Simulation summary

Task: estimate the SevenNet-0 (machine-learned potential) result for orthorhombic Ti2TaPd3Ge3 (Amm2).
Answer: ΔHf -0.63 eV/atom

Q: What does MACE-MPA-0 (machine-learned potential) give for cubic Na2CdSi (F-43m)?
A: The ΔHf is 0.04 eV/atom.

Task: estimate the PBE+D3(BJ) result for orthorhombic MoReS4 (Pmmn).
Answer: ΔHf -0.71 eV/atom

Q: What does r²SCAN+D4 give for TlGaS2 (P3m1)?
A: The ΔHf is -0.48 eV/atom.

Task: estimate the PET-OMat-S (machine-learned potential) result for LuCoTeSe (P3m1) (remark: doubtful: it relaxed to a cell whose proportions differ from the given one's by over 8%).
Answer: ΔHf -0.80 eV/atom

Q: What does DFT (LDA) give for Cs2LiInCl6 (Fm-3m) (remark: doubtful: it includes the strain energy of another functional's geometry)?
A: The ΔHf is -1.88 eV/atom.

Q: What does PBE+D3(BJ) give for trigonal ordered Hf0.75Zr0.25SSe (P3m1)?
A: The ΔHf is -1.52 eV/atom.

Q: What does optB86b-vdW give for rhombohedral TiAlO3 (R3c) (remark: doubtful: it includes the strain energy of another functional's geometry)?
A: The ΔHf is -3.08 eV/atom.